Simulation summary

Within r2SCAN+U, Ni5O6 (C2/m) is found to have an energy of formation of -1.1 eV per atom.